First-principles data

We ran r2SCAN on Ga2Al2BAs5 (space group P1) (P1 order with 63% unlike pairs) and found that its enthalpy of formation is -0.4 eV per atom. We ran BLYP on Hf3ZrRu4 (space group C2/m) (remark: doubtful: it includes the strain energy of another functional's geometry) and found that its enthalpy of formation is -0.8 eV per atom. We ran r2SCAN+SOC on monoclinic Y4AsC2Se (space group P2/m) and found that its enthalpy of formation is -1.2 eV per atom. When orthorhombic YIn2Ga2P5 (space group Immm) is calculated with r2SCAN, the enthalpy of formation is -0.3 eV per atom. When tetragonal Fe5CoRh2 (space group P42/mmc) is calculated with r2SCAN (remark: doubtful: it includes the strain energy of another functional's geometry), the enthalpy of formation is -0.2 eV per atom. When Ta2CdBr6 (space group C2/m) is calculated with vdW-DF-cx (remark: doubtful: it includes the strain energy of another functional's geometry), the enthalpy of formation is -1.0 eV per atom. When orthorhombic ordered ZrI2.5Br0.5 (space group Amm2) is calculated with LDA, the enthalpy of formation is -1.4 eV per atom. When monoclinic ordered Sc2Si0.5Ge0.5Se (space group P2/m) is calculated with r2SCAN, the enthalpy of formation is -1.4 eV per atom. When tetragonal NbWPd8 (space group P4/m) is calculated with TM, the enthalpy of formation is -0.2 eV per atom. We ran r2SCAN on hexagonal Zn4AlGaO7 (space group P63/mmc) and found that its enthalpy of formation is -2.0 eV per atom. When monoclinic CuSb2Se6 (space group C2/m) is calculated with MACE-MPA-0 (machine-learned potential) (remark: doubtful: it includes the strain energy of another functional's geometry), the enthalpy of formation is -0.1 eV per atom. We ran SevenNet-l3i5 (machine-learned potential) on cubic ReCo2Ge (space group Fm-3m) and found that its enthalpy of formation is 0.1 eV per atom. We ran PBEsol on trigonal BaRuCoO6 (space group P-31m) and found that its enthalpy of formation is -1.4 eV per atom. We ran r2SCAN on cubic Li9NS3 (space group Pm-3m) and found that its enthalpy of formation is -1.2 eV per atom. We ran LDA on Sc2PbSb (space group Cmcm) (remark: doubtful: it includes the strain energy of another functional's geometry) and found that its enthalpy of formation is -0.7 eV per atom. We ran PBEsol on cubic V4SiSe8 (space group F-43m) and found that its enthalpy of formation is -0.7 eV per atom.